First-principles data

ordered Zr₀.₇₅Ti₀.₂₅N [P-1, no. 2], v_Zr⁰ (site 2 of 2), 32-atom host supercell, chemical potentials taken from the elemental phases; HSE06 hybrid DFT (remark: doubtful: it includes the strain energy of another functional's geometry); E_f: 2.45 eV
YSc₄AlN₆ [Pm, no. 6], v_Sc⁰ (site 2 of 4), 24-atom host supercell, chemical potentials taken from the elemental phases; GGA-PBEsol (remark: doubtful: it relaxed to a cell whose proportions differ from the given one's by over 8%); E_f: 9.42 eV
TiTaGe [I4/mmm, no. 139], v_Ti⁰, 30-atom host supercell, chemical potentials taken from the elemental phases; GGA-PBEsol; E_f: 3.49 eV
Sc₄CN [P2/m, no. 10], v_N⁰, 24-atom host supercell, chemical potentials taken from the elemental phases; vdW-DF-C09 (remark: doubtful: it includes the strain energy of another functional's geometry); E_f: 5.28 eV
ZnAs₂ [I4₁22, no. 98], Hᵢ⁰, 24-atom cell, Zn-rich growth conditions; AM05 (remark: doubtful: it includes the strain energy of another functional's geometry); E_f: 0.92 eV
VFe4Au [F-43m], neutral V-on-Fe antisite, 24-atom cell, from the pure elements; MACE-MPA-0 (machine-learned potential); E_f: -0.12 eV
Ti₄SnSiN₂ [P-6m2, no. 187], Si_Sn⁰, 32-atom host supercell, chemical potentials taken from the elemental phases; HSE06 hybrid DFT (remark: doubtful: it includes the strain energy of another functional's geometry); E_f: -0.32 eV
Sr₅Pb₃F [Fmmm, no. 69], Fᵢ⁰, 36-atom host supercell, chemical potentials taken from the elemental phases; HSE06 hybrid DFT (remark: doubtful: it includes the strain energy of another functional's geometry); E_f: -4.40 eV
MnFeAl₂ [Fm-3m, no. 225], Fe_Al⁰, 32-atom host supercell, chemical potentials taken from the elemental phases; r2SCAN+rVV10; E_f: -0.05 eV
NbReS₂Te₂ [Imm2, no. 44], v_S⁰ (next to 2 Nb and 1 Re), 36-atom host supercell, chemical potentials taken from the elemental phases; PET-OMat-S (machine-learned potential); E_f: 3.32 eV
SnSi₇C₂Ge₆ [Imm2, no. 44], Cuᵢ⁰, 32-atom host supercell, chemical potentials taken from the elemental phases; HSE06 hybrid DFT (remark: doubtful: it includes the strain energy of another functional's geometry); E_f: -0.09 eV
NbCo4Ag [F-43m], neutral Ag vacancy, 24-atom cell, from the pure elements; r2SCAN meta-GGA; E_f: 1.70 eV
Ir₃RhIn₄ [I4/mmm, no. 139], Rh_In⁰, 32-atom host supercell, chemical potentials taken from the elemental phases; r2SCAN meta-GGA; E_f: 1.32 eV
Na₆OTe₂ [P-3m1, no. 164], v_Na⁰, 27-atom host supercell, chemical potentials taken from the elemental phases; PET-OMat-S (machine-learned potential); E_f: 1.57 eV
Ti₄TaGe₃ [I4/mcm, no. 140], v_Ge⁰ (next to 2 Ta and 8 Ti), 32-atom host supercell, chemical potentials taken from the elemental phases; GGA-PBEsol; E_f: 3.94 eV
Pd₇BiAs₂ [Fmmm, no. 69], Pd_As⁰, 30-atom host supercell, chemical potentials taken from the elemental phases; r2SCAN+SOC (remark: doubtful: it includes the strain energy of another functional's geometry); E_f: 1.87 eV
Mg₃GeSi₄N₈ [C2, no. 5], v_Si⁰ (site 1 of 3), 32-atom host supercell, chemical potentials taken from the elemental phases; MACE-MPA-0 (machine-learned potential); E_f: 5.02 eV
Pd₁₂AuSn₃ [P4/mmm, no. 123], v_Sn⁰ (site 1 of 2), 32-atom host supercell, chemical potentials taken from the elemental phases; r2SCAN meta-GGA; E_f: 3.25 eV
PtPdSi [P4/nmm, no. 129], Pt_Pd⁰, 24-atom host supercell, chemical potentials taken from the elemental phases; MACE-MPA-0 (machine-learned potential); E_f: 0.15 eV
SrMg2Sn2 [P4/nmm], neutral Sr interstitial, 30-atom cell, from the pure elements; GGA-PBEsol; E_f: 1.77 eV
Ca₂Pt₄NiGe₃ [P-4m2, no. 115], v_Ca⁰, 30-atom host supercell, chemical potentials taken from the elemental phases; OFR2 (remark: doubtful: it includes the strain energy of another functional's geometry); E_f: 3.49 eV
ScCu₈Sn₃ [P3m1, no. 156], Sn_Cu⁰ (site 2 of 4), 36-atom host supercell, chemical potentials taken from the elemental phases; GGA-PBEsol; E_f: 0.87 eV
PtPd₃Te₈ [C2/m, no. 12], Pt_Pd⁰ (site 2 of 2), 36-atom host supercell, chemical potentials taken from the elemental phases; r2SCAN meta-GGA; E_f: -0.27 eV
YSO [Cmce, no. 64], Cuᵢ⁰, 36-atom host supercell, chemical potentials taken from the elemental phases; GGA-PBEsol (remark: doubtful: it relaxed to a cell whose proportions differ from the given one's by over 8%); E_f: 3.20 eV